DFT results

- Y<sub>2</sub>Co<sub>5</sub>B<sub>4</sub> [Fmmm, No. 69]: DFT-r2SCAN average Bader charge of Y 1.70 e, average Bader charge of Co -0.26 e, average Bader charge of B -0.52 e
- Mn<sub>3</sub>SbO<sub>8</sub> [P6<sub>3</sub>mc, No. 186]: r2SCAN+U average Bader charge of Mn 1.96 e, average Bader charge of Sb 3.03 e, average Bader charge of O -1.11 e
- Na3Sc3UTe8 [R-3m]: r2SCAN+rVV10 average Bader charge of Na 0.85 e, average Bader charge of Sc 1.71 e, average Bader charge of U 1.77 e, average Bader charge of Te -1.18 e
- V4GaGeN2 [P-6m2]: DFT-r2SCAN average Bader charge of V 1.25 e, average Bader charge of Ga -0.70 e, average Bader charge of Ge -0.81 e, average Bader charge of N -1.75 e